DFT results

compound; symmetry; system; theory; remark; result; experimental value
ZnGaInO4; R3m; Si substituting for Ga (SiGa), 1 out of 4; DFT-r2SCAN; -; substitutional energy -0.60 eV; -
Y2La4O9; P-1; neutral vacant O site (VO) (site 5 of 5), 30-atom supercell, elemental reference states; DFT-PBE; doubtful: it includes the strain energy of another functional's geometry; formation energy 5.91 eV; -
In5PAs4; Cm; neutral In vacancy (site 4 of 5), 30-atom cell, from the pure elements; DFT (LDA); doubtful: it includes the strain energy of another functional's geometry; formation energy 3.74 eV; -
Si2CGe; R3m; -; DFT-PBEsol; -; mean atomic volume 15.0 Å³/atom; -
Ga (010) surface; Cmce; film thickness 11.5 Å; DFT-PBEsol; -; "⟨dNN⟩ 2.598 Å; distance between the top and bottom atomic planes of the slab 9.514 Å; shortest interatomic contact 2.548 Å"; -
In3Ga2P3As2; R3m; -; MACE-MPA-0 (machine-learned potential); -; "VRH shear modulus G 27.59 GPa; Young's modulus E in the Hill approximation 72.01 GPa; elastic constant C11 104.7 GPa; elastic constant C12 41.68 GPa; elastic constant C13 36.06 GPa; elastic constant C33 117.5 GPa"; -
Al2V3TiC2; P3m1; Ga substituting for Al (Ga_Al) (next to 6 Al and 6 V), 1 out of 8; DFT-r2SCAN; -; "a-axis length 2.921 Å; c 13.27 Å; average distance from the dopant site to its 12 nearest neighbors 2.821 Å; volume change per atom -0.065 %"; -
Ga6Te2SeS3; -; sheet; HSE06@PBE; doubtful; ionization potential (IP) 6.22 eV; -
GaIn3Se4; P3m1; -; PBE+D3(BJ); -; "a-axis length 3.960 Å; c 16.71 Å"; -
delafossite CrAgO2 (10-10) surface; R-3m; film thickness 4.4 Å; DFT-PBE; not the ground state; "⟨dNN⟩ 1.937 Å; distance between the top and bottom atomic planes of the slab 4.072 Å; shortest interatomic contact 1.730 Å"; -
Li4GeS2O2; Cmcm; -; DFT-PBE; -; "mean electronic dielectric constant ε∞ 3.794; polarization-averaged long-wavelength refractive index 1.948"; -
Ti4TaNbRu6; Amm2; -; PET-OMAD-S (machine-learned potential); -; "VRH shear modulus G 88.52 GPa; Young's modulus E in the Hill approximation 234.2 GPa; Γ-point frequency of the computational cell's topmost phonon branch 313.8 cm-1; mixing enthalpy with respect to Cmmm Ti2TaRu3 and Cmmm Ti2NbRu3 -0.367 meV/atom; Voigt-Reuss-Hill Poisson ratio ν_VRH 0.323; vL (polycrystal) 5.776 km s⁻¹"; -
NbTaPdS6; Cm; neutral native Ta interstitial (Ta_i), 27-atom host supercell; r2SCAN+D3(BJ); -; density of states N(E) averaged over approximately EF ± 0.4 eV 0.274 states/eV per atom; -
Ga2GeSiO7 (010) surface; Cm; film thickness 8.2 Å; DFT-PBE; doubtful: it includes the strain energy of another functional's geometry; surface formation energy 0.98 J m⁻²; -
Ni2ScSi2 (100) surface; I4/mmm; film thickness 7.6 Å; DFT-PBE; -; work function 4.43 eV; -
AlK2F5; P4/mmm; -; PET-MAD-S 1.6 (machine-learned potential); -; bulk modulus B0 36 GPa; -
CaF2; -; (111) slab, about 9 Å thick, with bromine in place of the outermost fluorine; DFT-r2SCAN; -; ionization potential (IP) 7.84 eV; -
MgO; Fm-3m; (001) surface, 10.5 Å film; rigid-ion Morse (force field); -; surface formation energy 1.11 J m⁻²; surface energy 1.15 J/m² ((001) face, extrapolated to 0 K)
HgCd2S2Te (11-20) surface; P3m1; film thickness 6.4 Å; SCAN; doubtful: it includes the strain energy of another functional's geometry; surface formation energy 0.29 J m⁻²; -
MoN (11-20) surface; P6_3/mmc; film thickness 4.2 Å; DFT (LDA); -; work function 4.34 eV; MoN (phase not stated): work function 5.33 eV (capacitor top electrode material)
NiO (001) surface; Fm-3m; film thickness 6.3 Å; DFT-PBE; not the ground state; "⟨dNN⟩ 2.075 Å; distance between the top and bottom atomic planes of the slab 4.230 Å; shortest interatomic contact 2.042 Å"; -
MoSeTe; R3m; -; HSE06@PBE; -; calculated direct band gap 1.851 eV; -
TiHfO4; Pnc2; -; DFT-r2SCAN; -; calculated Eg 3.54 eV; TiHfO4 (orthorhombic, Pbcn): optical gap 3.42 eV (film, as deposited, indirect allowed transition, XPS Hf:Ti 0.48:0.52, optical absorption)
L12 La3In; Pm-3m; -; SevenNet-0 (machine-learned potential); -; enthalpy of formation -0.31 eV per atom; -